Calculated properties

1. Ba2TlSbO6 (space group R-3, No. 148): r²SCAN hole effective mass mh* harmonically averaged over directions 1.881 m_e
2. Sr5O4Se (space group C2/m, No. 12): MACE-MPA-0 (machine-learned potential) G_Hill 29.56 GPa, E_Hill 73.30 GPa, Poisson's ratio (Voigt–Reuss–Hill average) 0.240, polycrystalline longitudinal sound velocity 4.330 km s⁻¹, transverse sound velocity vt of the polycrystalline aggregate 2.533 km s⁻¹, θD^el 303.4 K
3. CdSnO2Br2 (space group P4mm, No. 99): rev-vdW-DF2 calculated VBM–CBM gap 0.0 eV
4. Hf3TiPd12 (space group P-3m1, No. 164): r²SCAN N(E) within ~0.4 eV of EF 0.224 states/eV per atom
5. Fe2PbSi (space group P4/mmm, No. 123): MS-B86bl E_f 0.2 eV/atom
6. MgSn5O6 (space group P4mm, No. 99), biaxially strained by +2% in the (001) plane, cell otherwise fixed: HSE06@PBE calculated lowest direct band-gap energy E_dir 2.087 eV
7. Mg3P2O8 (space group Cmce, No. 64), (001) biaxial strain, ε = -2%: r²SCAN longest P–X distance (X = first-shell neighbor) 1.591 angstrom, out-of-plane strain ε⊥ for the (001) orientation 1.417 %
8. Cd2Sn2STe3 (space group P4/mmm, No. 123): PET-OMAD-S (machine-learned potential) (remark: without LO-TO splitting) ω_max(Γ) 169 cm^-1
9. HfTi2PtSe8 (space group P2/m, No. 10): r²SCAN+rVV10 minimum first-shell distance around Hf 2.628 angstrom, longest Hf–X distance (X = first-shell neighbor) 2.646 angstrom
10. Pt6ZnSb (space group P4/mmm, No. 123), (001) biaxial strain, ε = +1.2%: TM N(E) within ~0.2 eV of EF 0.560 states/eV per atom
11. Y8InSb3Te4 (space group R-3m, No. 166): r²SCAN E_f -1.4 eV/atom
12. HfRu3C (space group Pm-3m, No. 221), (110) biaxial strain, ε = -0.8%: OFR2 calculated VBM–CBM gap 0.0 eV
13. Ti3Cu4 (space group I4/mmm): r²SCAN a-axis length 3.117 angstrom, lattice parameter c 19.83 angstrom, density 6.860 g cm⁻³, avg. NN distance rNN 2.576 angstrom; vs expt.: a = 3.126 Å (Ti3Cu4 type)
14. MgVN2 (space group P6_3/mmc, No. 194): r²SCAN N(E) within ~0.2 eV of EF 0.179 states/eV per atom, spin polarization near the Fermi level -70.36 %, maximum site-projected spin moment 0.926 Bohr magnetons
15. Sr5Bi2OTe (space group P4/mmm, No. 123): r²SCAN θD^el 219.2 K
16. CdGeO2 (space group Cm): r²SCAN+rVV10 E_f -1.3 eV/atom
17. Pd2B (space group Pnnm, No. 58), 4 GPa: rSCAN N(E) within ~0.2 eV of EF 0.258 states/eV per atom
18. HfV2In (space group P4/mmm, No. 123), at the lattice parameters of HfZr2In: AM05 N(E) within ~0.2 eV of EF 1.533 states/eV per atom, spin polarization near the Fermi level -3.46 %, maximum site-projected spin moment 1.532 Bohr magnetons
19. CsTlCu2F4 (space group I222, No. 23): r²SCAN volume 20 Å^3/atom
20. Au7Al3 (space group C2/m, No. 12): PET-OMat-S (machine-learned potential) E_f -0.3 eV/atom
21. CoRu2Ni3GeSi5 (space group P4mm, No. 99): MACE-MPA-0 (machine-learned potential) (remark: without LO-TO splitting) ω_max(Γ) 363 cm^-1
22. MgPb2ZnTe4 (space group Pmm2, No. 25), at the lattice parameters of MgCd2ZnTe4: B3LYP (remark: doubtful: the cells may differ in a second way, such as a distortion that only some of them made, so their differences needn't come from the stated change) calculated VBM–CBM gap 0.9 eV
23. Cu2Ti3O8 (space group C2/m, No. 12): r²SCAN volume 11 Å^3/atom
24. NbV3Rh12 (space group Im-3m, No. 229): PET-MAD-S 1.6 (machine-learned potential) polycrystalline longitudinal sound velocity 6.127 km s⁻¹, transverse sound velocity vt of the polycrystalline aggregate 3.498 km s⁻¹, θD^el 483.8 K
25. Al2W3 (space group R-3m, No. 166): RPA@r²SCAN E_f 0.1 eV/atom
26. Sc4PtNi2Ge (space group R-3m, No. 166): PBEsol lowest optical-branch frequency at the BZ center (negative for an imaginary mode) 42.83 cm^-1
27. MgZnSe2 (space group Aem2, No. 39): HSE06 E_f -1.1 eV/atom
28. Ge2CdBi2 (space group I4/mmm, No. 139): vdW-DF3-opt1 (remark: doubtful: it includes the strain energy of another functional's geometry) E_f 0.2 eV/atom
29. LuCo3CuC (space group P6/mmm, No. 191): MACE-MPA-0 (machine-learned potential) G_Hill 63.55 GPa, E_Hill 167.7 GPa, second-order elastic constant C11 232.6 GPa, second-order elastic constant C12 126.6 GPa, second-order elastic constant C13 95.99 GPa, second-order elastic constant C33 292.2 GPa
30. wurtzite CdTe: Stillinger-Weber (force field) second-order elastic constant C44 18.21 GPa, Poisson's ratio (Voigt–Reuss–Hill average) 0.298, polycrystalline longitudinal sound velocity 3.436 km s⁻¹, transverse sound velocity vt of the polycrystalline aggregate 1.844 km s⁻¹, θD^el 189.3 K; vs expt.: CdTe (F-43m): Debye temperature = 160.8 K (from elastic constants, limit T to 0 K); CdTe (zincblende, F-43m): Poisson's ratio = 0.41, longitudinal speed of sound = 3.35 km/s, transverse speed of sound = 1.7 km/s (300 K)
31. CaSnS2 (space group R-3m): r²SCANh calculated VBM–CBM gap 2.0 eV
32. ZrTiV3Pt (space group R3m, No. 160): HSE03 volume 16 Å^3/atom